DFT results

r²SCAN predicts that tetragonal La2Ni3GaSi4 [#115] has a number of 5d electrons per lanthanum atom in filled states of 2.4, a centroid of the occupied La 5d PDOS (EF = 0) of -2.97 eV, a number of 4f electrons per lanthanum atom in filled states of 0.2, a centroid of the occupied La 4f PDOS (EF = 0) of -1.98 eV, a number of 3d electrons per nickel atom in filled states of 8.9 and a centroid of the occupied Ni 3d PDOS (EF = 0) of -2.19 eV.
r²SCAN gives tetragonal YMg4Pd15 [#123] a volume of 16 Å³/atom.
r2SCAN+rVV10 predicts that monoclinic La4SnBi2Se [#10] has a K0 of 55 GPa.
r²SCAN gives orthorhombic Ru5Al6Ge [#71] a mean Bader effective charge QB of Ru of -2.28 e, a mean Bader effective charge QB of Al of 2.04 e and a mean Bader effective charge QB of Ge of -0.81 e.